Computed values

Nb2PtSi2 (C2/m, No. 12); r²SCAN; formation enthalpy -0.73 eV atom⁻¹
Na2BaNiH8 (P-3m1, No. 164); r2SCAN shifted to the HSE06 gap; long-wavelength limit of the optical refractive index n∞ 1.86; high-frequency relative permittivity 3.46; 589 nm refractive index 1.94; double refraction at long wavelengths 0.010; double refraction for 589 nm light 0.025; direct-transition absorption onset at α = 1 × 10⁴ cm⁻¹ 2.74 eV
BiPtAlO6 (P-31c); r²SCAN; Bi 6s projected DOS at the Fermi level (states/eV per Bi atom) 0.005; Bi 6p projected DOS at the Fermi level (states/eV per Bi atom) 0.001; Pt 5d projected DOS at the Fermi level (states/eV per Pt atom) 0.16; Al 3p projected DOS at the Fermi level (states/eV per Al atom) 0.001; O 2p projected DOS at the Fermi level (states/eV per O atom) 0.065
6H-Ba3ErRu2O9; r²SCAN (remark: 4f levels left out; 4f moments left out); first-order pressure coefficient of the electronic gap 16.3 meV/GPa; theoretical band gap volume deformation potential -2.18 eV; volume dependence of the magnetic moment, ∂ln m/∂ln V 0.14; B 134 GPa